Formula & Symmetry & Case & Functional & Remark & Result & experimental value \\
\hline
CrRh$_3$ & Pm$\bar{3}$m & - & AM05 & - & average DOS within approximately ±0.4 eV of the Fermi level 1.084 states/eV per atom; spin polarisation near the Fermi level 32.36 %; highest spin moment of any atom 1.853 μB & - \\
Hf2Co6B & - & (111) film, about 9 Å thick (on the ordered crystal's own axes), with Ni for the outermost Co & DFT (PBEsol) & - & net magnetization 0.1 μB per atom & - \\
CaNiCN(100) surface & P4/nmm & 6.8 Å film & DFT (PBEsol) & - & surface energy γ 1.6 J/m2 & - \\
In$_2$ZrSe$_3$ & P2$_1$/m & two-dimensional crystal, 1 layer & r2SCAN+rVV10 & - & ⟨d$_{NN}$⟩ 2.762 angstrom; vertical height h between the lowest and highest atoms 10.10 angstrom; a-axis lattice constant 3.859 angstrom; b lattice parameter 7.866 angstrom & - \\
CaHgSn(10$\bar{1}$0) surface & P6$_3$mc & 8.3 Å film & DFT-LDA & doubtful: it includes the strain energy of another functional's geometry & surface energy γ 1.1 J/m2 & - \\
Pd$_5$Cu$_4$(110) surface & I4/mmm & 5.7 Å film & r2SCAN meta-GGA & - & work function Φ 5.0 eV & - \\
LaRhPdGa2 & P4/nmm & neutral Pd-on-Rh antisite, 30-atom cell & r2SCAN+D3(BJ) & - & average DOS within approximately ±0.4 eV of the Fermi level 0.537 states/eV per atom & - \\
SiC & P3m1 & W substituting for Si (site 1 of 5), 1 in 20 & DSH & doubtful: the moment doesn't fit the electron count, so bands are partly filled on this k-mesh & theoretical largest energy gap near the Fermi level 1.183 eV; theoretical energy gap between occupied and unoccupied states 0.000 eV; total spin moment per cell 1 μB; highest spin moment of any atom 0.838 μB & undoped SiC (α, P63mc): band gap = 3.03 eV (0 K) \\
Heusler TiPd2Sn & Fm-3m & (110) surface, 9.0 Å film & r2SCAN+D3(BJ) & - & surface energy γ 1.7 J/m2 & - \\
CdCN2 & R-3m & (10-10) surface, 5.1 Å film & HISS & - & ionisation energy 4.8 eV & - \\
Nb5Cr & Cmmm & (010) surface, 13.4 Å film & r2SCAN meta-GGA & - & work function Φ 4.5 eV & - \\
Y$_3$RhSi$_3$ & P$\bar{1}$ & neutral Y monovacancy ($\mathrm{V_{Y}}$) (16-fold site), 28-atom cell & r2SCAN meta-GGA & - & average DOS within approximately ±0.4 eV of the Fermi level 0.558 states/eV per atom & - \\